r2SCAN gives fluorine at the [1-10] tilt Σ11 (332) symmetric coincidence-site-lattice grain boundary in FCC Cu (one solute per 1.20 nm² of GB, occupying the Cu site that is most compressed) (remark: this method missed its lab check) a segregation energy from substitutional solution in bulk copper (negative when the solute is bound) of -0.04 eV.